First-principles data

With transition-state theory on r2SCAN+rVV10, we obtain for the reaction Si-O + H2O → Si-OH + H-O of one molecule with one Si-O bond in porous OSG (SiCOH) with CH3/Si = 2/3 (Si$_{27}$C$_{18}$O$_{45}$H$_{54}$ cell) (site selected as typical, Si–O distance 1.63 Å, first shell of 3 O and 1 C for the attacked Si and 2 Si for the leaving O, Si–O–Si = 133°) (remark: not checked against measurements; the glass is a bond-switching model; no tunnelling or back reaction) a log10 prefactor (s⁻¹, incl. ZPE term, 25 °C) of 13.4, a log₁₀ of the elementary-step rate constant in s⁻¹ once the molecule has reached the bond, at 400 °C of -0.8, a log10 per-bond rate (s⁻¹, equilibrated with 1 bar of gas, 400 °C) of -5.4, a log10 prefactor (s⁻¹, incl. ZPE term, 400 °C) of 12.3, a log₁₀ of the elementary-step rate constant in s⁻¹ once the molecule has reached the bond, at 900 °C of 4.5 and a log10 per-bond rate (s⁻¹, equilibrated with 1 bar of gas, 900 °C) of -0.8.